DFT results

compound  symmetry  functional  result
ordered Sr₀.₈Ca₀.₂FeO₃  P4/m  r2SCAN+U  log-log slope of magnetic moment versus volume 0.25; bulk modulus of elasticity 166 GPa
BiMnRuO₆  P4₂nm  r2SCAN+U  net spin moment 0.2 μB per atom
YPdZnGe2  I-4m2  r2SCAN meta-GGA  incompressibility 109 GPa
Cr₂FeIr₈  C2/m  r2SCAN meta-GGA  density of states at the Fermi level 0.76 per eV per atom
Li7MnN4  P42/nmc  r2SCAN meta-GGA  average QTAIM atomic volume of Li 3.0 Å3; average QTAIM atomic volume of Mn 8.5 Å3; average QTAIM atomic volume of N 19.3 Å3
Rb₃CeSc₂Se₆  C2/m  r2SCAN+rVV10  Rb 4p electron count per atom (filled states) 6.0; occupied Rb 4p band centre relative to the VBM -12.06 eV; Ce 5d electron count per atom (filled states) 1.8; Ce 4f electron count per atom (filled states) 1.2; occupied Ce 4f band centre relative to the VBM -0.23 eV; Sc 3d electron count per atom (filled states) 1.5
Ca2RuF8  C2/m  r2SCAN shifted to the HSE06 gap  long-wavelength limit of the optical refractive index n_∞ 1.57; ion-clamped dielectric constant 2.47; n(589 nm) 1.59; long-wavelength Δn 0.078; birefringence value (Δn) at λ = 589 nm 0.086; Abbe number 46
Ag₄AlF₇  C2/m  r2SCAN+SOC  bandgap (r2SCAN, SOC included) 1.04 eV
LiScPtIn  F-43m  r2SCAN meta-GGA  real relative permittivity (n² − k²) at 633 nm 21; imaginary permittivity ε″ at 633 nm 7.1
FeCuAl  P4/nmm  r2SCAN meta-GGA  crystallographic density D_x 6.57 g/cm³
AgScS2  R-3m  HSE06 hybrid DFT  computed band-gap energy 2.5 eV
CuGaMo₂O₈  C2/c  r2SCAN meta-GGA  Cu 3d electron count per atom (filled states) 9.5; occupied Cu 3d band centre relative to the VBM -1.13 eV; Ga 4s electron count per atom (filled states) 0.5; occupied Ga 4s band centre relative to the VBM -8.23 eV; Ga 4p electron count per atom (filled states) 0.7; occupied Ga 4p band centre relative to the VBM -6.44 eV